Calculated properties

Calculations on a neutral S vacancy (site 4 of 4) in CdZn7S6Te2 (Cm) (32-atom cell) with r2SCAN+SOC yield a calculated largest gap near E_F of 1.516 eV and a calculated occupied-unoccupied gap of 1.516 eV.
With SevenNet-l3i5 (machine-learned potential), we obtain for CsKTi₂O₁₂I₂ (#5) a transverse sound velocity v_t of the polycrystalline aggregate of 2.273 km/s and a θ_D from the mean sound velocity of 293.5 K.
Calculations on NbMoN₂(112̄0) surface (#194) (7.2 Å thick layer) with MS-B86bl yield a N(E) within ~0.2 eV of E_F of 0.610 states/eV per atom.
Calculations on In replacing Tl in YbPdTl (#157) (1 in every 9 substituted) with DFT (r2SCAN) (remark: doubtful) yield a N(E) within ~0.4 eV of E_F of 3.774 states/eV per atom.
With DFT (PBEsol), we obtain for PbTiO₃(010) surface (#12) (5.7 Å thick layer) an ionization potential of 5.19 eV. As measured, PbTiO3 (P4mm) has an ionisation energy of 6.9 eV (valence band maximum relative to vacuum).
Calculations on a neutral In vacancy (site 2 of 2) in InGaBAs3 (P1) (24-atom cell, from the pure elements) with hybrid DFT (HSE06) (remark: doubtful: it includes the strain energy of another functional's geometry) yield a defect formation enthalpy ΔH_f of 2.47 eV.
With DFT (PBEsol), we obtain for TaRuCo₂(100) surface (#139) (3.7 Å thick layer) a calculated band gap of 0.00 eV.
With HSE03, we obtain for Mn replacing Al (site 1 of 3) in TiAl₂ (#65) (1 in every 24 substituted) a N(E) within ~0.4 eV of E_F of 0.397 states/eV per atom, a spin polarization near the Fermi level of -2.75 % and a largest on-site spin moment of 4.041 Bohr magnetons.
With hybrid DFT (HSE06), we obtain for a neutral Ir-site vacancy in Y₂IrGa (#123) (32-atom simulation cell) a N(E) within ~0.4 eV of E_F of 0.399 states/eV per atom.
With optB88-vdW, we obtain for Mg₂Pd₃Zn₄(010) surface (#12) (3.9 Å thick layer) (remark: doubtful: it includes the strain energy of another functional's geometry) a surface energy per unit area of 1.32 J m⁻².
With DFT (r2SCAN), we obtain for the (100) surface of Au5Ag4 (I4/mmm) (8.6 Å film) a mean distance to the closest neighbouring atom of 2.820 Å, a height difference between the highest and lowest nuclei in the film of 7.266 Å and a shortest interatomic contact of 2.792 Å.
With DFT (r2SCAN), we obtain for a neutral Ta vacancy (site 3 of 4) in Ta4NbV3C4 (P3m1) (48-atom cell, from the pure elements) a defect formation enthalpy ΔH_f of 5.15 eV.
Calculations on WCo₂Pt(100) surface (#119) (9.1 Å thick layer) with DFT (r2SCAN) yield a vacuum work function of 4.88 eV.
With vdW-DF-cx, we obtain for Lu₂O₂Se(112̄0) surface (#194) (7.4 Å thick layer) an electron affinity of 2.74 eV.
With DFT (LDA), we obtain for the (110) surface of SiN2 (Pa-3) (9.4 Å film) (remark: doubtful: it includes the strain energy of another functional's geometry) a surface energy per unit area of 4.94 J m⁻².
Calculations on C replacing O (6-fold site) in Ba₃SrNb₂O₉ (#164) (1 in every 18 substituted) with r2SCAN+D3(BJ) yield a substitutional energy of 8.30 eV.
With vdW-DF3-opt2, we obtain for the (001) surface of CrB-type SrGe (Cmcm) (10.3 Å film) (remark: doubtful: it includes the strain energy of another functional's geometry) a surface energy per unit area of 0.74 J m⁻².
With AM05, we obtain for Cs substituting for Rb (12-fold site) in Rb3CrH6 (Fm-3m) (1 in 12) a total spin moment m_s of the cell of 12 Bohr magnetons and a largest on-site spin moment of 2.957 Bohr magnetons.
With rev-vdW-DF2, we obtain for InSbO₃ (#148) a reciprocal of the direction-averaged inverse hole effective mass of 2.002 m₀.
With DFT (r2SCAN), we obtain for Al₄B₄P₂Sb₅As (#1) a cell volume per atom of 20.7 A^3/atom.
With hybrid DFT (HSE06), we obtain for the (010) surface of GeSi5 (P21/m) (3.9 Å film, hydrogen-capped) an ionization potential of 5.47 eV.
With N12, we obtain for the (100) surface of Li2RaSiS4 (I-42m) (16.5 Å film) a calculated minimum vertical band gap of 2.833 eV.
Calculations on CaSn₂Te₃(101̄0) surface (#164) (15.4 Å thick layer) with MACE-MPA-0 (machine-learned potential) yield a surface energy per unit area of 0.30 J m⁻².
Calculations on the (100) surface of Ti4TaN4 (I4/m) (13.3 Å film) with DFT (r2SCAN) yield a vacuum work function of 2.89 eV.
Calculations on Pb substituting for Na in Cs3Na3As2 (R-3m) (1 in 12) with hybrid DFT (HSE06) (remark: doubtful: the cell's symmetry or starting geometry may have kept it from a lower structure) yield a total spin moment m_s of the cell of 3 Bohr magnetons and a largest on-site spin moment of 0.421 Bohr magnetons.
With SevenNet-0 (machine-learned potential), we obtain for a neutral Cd-site vacancy in CsRbCdHgSb₂ (#156) (supercell size: 24 atoms, reference: pure elements) a defect formation enthalpy ΔH_f of 0.97 eV.
Calculations on PtIn₅ (#11) with DFT (r2SCAN) yield a N(E) within ~0.4 eV of E_F of 0.378 states/eV per atom.
Calculations on a neutral Mg-site vacancy in MgPt₆Bi (#123) (32-atom simulation cell) with DFT (r2SCAN) yield an average nearest-neighbor outward relaxation at the defect site of -0.057 Å and a displacement d_max of the most displaced host atom of 0.083 Å.
Calculations on ScIn₂N₃(010) surface (#71) (7.0 Å thick layer) with DFT (LDA) yield an ionization potential of 4.51 eV.
Calculations on CsSnFBr₂(010) surface (#11) (6.6 Å thick layer) with hybrid DFT (HSE06) (remark: doubtful: the cells may differ in a second way, such as a distortion that only some of them made, so their differences needn't come from the stated change) yield an electron affinity of 2.13 eV.
With DFT (PBEsol), we obtain for ZrPd₅In₄ (#123) (remark: without LO-TO splitting) a maximum zone-center phonon frequency (no LO-TO splitting) of 196 cm-1.
Calculations on Sn₂GeSe₃ (#156) with hybrid DFT (HSE06) yield a formation enthalpy of -0.31 eV/atom.